First-principles data

Task: estimate the r2SCAN+rVV10 result for AlMe2(OiPr) adsorbed on bare Ru(0001) (undissociated, 0.99 molecules/nm²) (remark: at best metastable, as a reacted form is lower in r2SCAN+rVV10).
Answer: surface deformation energy 0.25 eV, distortion energy of the adsorbate, E_dist,ads 0.71 eV, ΔE_int of the deformed adsorbate and slab -3.52 eV and nonlocal correlation contribution to the adsorption energy (dispersion) -0.84 eV

Q: What does r2SCAN+rVV10 give for hexamethyldisiloxane adsorbed on bare Cu(111) (undissociated, 0.67 molecules/nm²)?
A: The surface deformation energy is 0.00 eV, the distortion energy of the adsorbate, E_dist,ads is 0.02 eV, the ΔE_int of the deformed adsorbate and slab is -0.77 eV and the nonlocal correlation contribution to the adsorption energy (dispersion) is -0.54 eV.

Task: estimate the r2SCAN+rVV10 result for HBr adsorbed on Ge(100)-(2×1), with one OH and one H on each dimer, and every OH on the same side of the row (coverage 0.78 per nm², intact) (remark: at best metastable, as a reacted form is lower in r2SCAN+rVV10).
Answer: surface deformation energy 0.04 eV, distortion energy of the adsorbate, E_dist,ads 0.00 eV, ΔE_int of the deformed adsorbate and slab -0.36 eV, nonlocal correlation contribution to the adsorption energy (dispersion) -0.17 eV, ΔZPE of adsorption 0.04 eV and largest harmonic wavenumber of the adsorbed species 2515 1/cm

Q: What does r2SCAN+rVV10 give for SiH3(NiPr2) adsorbed on bare RuAl(110) (coverage 1.00 per nm², intact) (remark: at best metastable, as a reacted form is lower in r2SCAN+rVV10)?
A: The surface deformation energy is 0.02 eV, the distortion energy of the adsorbate, E_dist,ads is 0.18 eV, the ΔE_int of the deformed adsorbate and slab is -1.23 eV and the nonlocal correlation contribution to the adsorption energy (dispersion) is -0.64 eV.

Task: estimate the r2SCAN+rVV10 result for benzene adsorbed on Ir(111), with a quarter layer of O in fcc hollows (2×2) (coverage 0.98 per nm², intact) (remark: a bond of the surface opens).
Answer: surface deformation energy 2.44 eV, distortion energy of the adsorbate, E_dist,ads 3.28 eV, ΔE_int of the deformed adsorbate and slab -7.49 eV and nonlocal correlation contribution to the adsorption energy (dispersion) -0.78 eV

Task: estimate the r2SCAN+rVV10 result for GaMe3 adsorbed on hydroxylated anatase TiO2(001), with 4.7 terminal OH per nm² (coverage 0.78 per nm², intact) (remark: the real surface's reconstruction is left out).
Answer: surface deformation energy 0.18 eV, distortion energy of the adsorbate, E_dist,ads 0.19 eV, ΔE_int of the deformed adsorbate and slab -1.31 eV and nonlocal correlation contribution to the adsorption energy (dispersion) -0.29 eV

Task: estimate the r2SCAN+rVV10 result for W(CO)6 on non-crystalline Si3N4 with surface densities of 4.3 NH2 and 4.3 NH per nm² (undissociated, 0.86 molecules/nm²) (remark: one small patch, and a learned potential made the glass; the surface is metastable, as it has a lower form; at best metastable, as a reacted form is lower in r2SCAN+rVV10).
Answer: surface deformation energy 0.05 eV, distortion energy of the adsorbate, E_dist,ads 0.03 eV, ΔE_int of the deformed adsorbate and slab -0.65 eV and nonlocal correlation contribution to the adsorption energy (dispersion) -0.43 eV

Task: estimate the r2SCAN+rVV10 result for CF3 adsorbed on the hydroxylated monoclinic HfO2 (-111) surface (2.3 terminal OH/nm² and 2.3 bridging OH/nm²) (undissociated, 0.76 molecules/nm²) (remark: a bond of the surface opens).
Answer: surface deformation energy 3.82 eV, distortion energy of the adsorbate, E_dist,ads 0.67 eV, ΔE_int of the deformed adsorbate and slab -5.60 eV, nonlocal correlation contribution to the adsorption energy (dispersion) -0.26 eV, ΔZPE of adsorption 0.07 eV and largest harmonic wavenumber of the adsorbed species 1430 1/cm

Task: estimate the r2SCAN+rVV10 result for adsorbed NH2 on clean Pnma NiSi(010), with b the shortest cell edge (undissociated, 0.89 molecules/nm²) (remark: the thin slab distorts; the surface is metastable, as it has a lower form).
Answer: surface deformation energy 0.08 eV, distortion energy of the adsorbate, E_dist,ads 0.08 eV, ΔE_int of the deformed adsorbate and slab -3.75 eV, nonlocal correlation contribution to the adsorption energy (dispersion) -0.12 eV, ΔZPE of adsorption 0.16 eV and largest harmonic wavenumber of the adsorbed species 3659 1/cm

Q: What does r2SCAN+rVV10 give for SF4 adsorption on Si(100)-2×1 with a single Cl on each atom of every dimer (undissociated, 0.85 molecules/nm²) (remark: at best metastable, as a reacted form is lower in r2SCAN+rVV10)?
A: The surface deformation energy is 0.00 eV, the distortion energy of the adsorbate, E_dist,ads is 0.00 eV, the ΔE_int of the deformed adsorbate and slab is -0.24 eV, the nonlocal correlation contribution to the adsorption energy (dispersion) is -0.15 eV, the ΔZPE of adsorption is 0.01 eV and the largest harmonic wavenumber of the adsorbed species is 855 1/cm.

Task: estimate the r2SCAN+rVV10 result for POCl3 on hydroxylated α-Al2O3(0001) with 15.3 bridging OH per nm² (undissociated, 0.73 molecules/nm²).
Answer: surface deformation energy 0.05 eV, distortion energy of the adsorbate, E_dist,ads 0.01 eV, ΔE_int of the deformed adsorbate and slab -0.63 eV, nonlocal correlation contribution to the adsorption energy (dispersion) -0.30 eV, ΔZPE of adsorption 0.02 eV and largest harmonic wavenumber of the adsorbed species 1292 1/cm

Task: estimate the r2SCAN+rVV10 result for SiH4 adsorbed on bare θ-TaN(0001), ending in Ta (coverage 1.12 per nm², intact) (remark: the surface is metastable, as it has a lower form; at best metastable, as a reacted form is lower in r2SCAN+rVV10).
Answer: surface deformation energy 0.10 eV, distortion energy of the adsorbate, E_dist,ads 1.89 eV, ΔE_int of the deformed adsorbate and slab -5.29 eV, nonlocal correlation contribution to the adsorption energy (dispersion) -0.28 eV, ΔZPE of adsorption -0.02 eV and largest harmonic wavenumber of the adsorbed species 2224 1/cm